Computed values

Calculations on a Ga atom (bonded to 4 O; 3.48 Å from the defect) at an O vacancy holding one H (charge -1; as H on metal; the missing O was bonded to 1 Ga and 2 Zn; nearest metals Zn at 2.0 Å, Zn at 2.0 Å, Ga at 2.1 Å, In at 2.6 Å and Ga at 3.3 Å) in amorphous indium gallium zinc oxide with an atomic ratio of In:Ga:Zn = 5:1:3 with DFT (r2SCAN) (remark: such values missed their lab check; a learned potential made the glass; metals trap two of the electrons, and in HSE06 such forms are almost never as stable as charge +1) yield a ⁷¹Ga quadrupole coupling constant (C_Q) of 17.2 MHz and an electric field gradient asymmetry parameter of 0.47.
With HSE06 on r2SCAN geometries, we obtain for a Ga atom (bonded to 5 O; 3.64 Å from the defect) at an O vacancy (charge 0; the missing O was bonded to 1 In and 2 Zn; nearest metals Zn at 1.4 Å, In at 1.7 Å, Zn at 1.8 Å, In at 3.2 Å and Zn at 3.5 Å) in a-InGaZnO₄ obtained at a quenching rate of 270 K ps⁻¹ (remark: such values missed their lab check; a learned potential made the glass; the structure isn't a minimum in HSE06) a ⁷¹Ga quadrupole coupling constant (C_Q) of 27.4 MHz.